Computed values

Formula	Case	Functional	Shortest distance from the molecule's Si to the surface's Cu [Å]	Shortest distance from the molecule's H to the surface's Cu [Å]	Elongation of the molecule's most stretched Si-H bond on adsorption [%]	Net Bader charge of the adsorbed molecule [e]
bare Cu(111)	SiH3(NSi2H6) adsorbed, 0.88 nm² cell	r2SCAN+rVV10	2.36	1.62	12	-0.18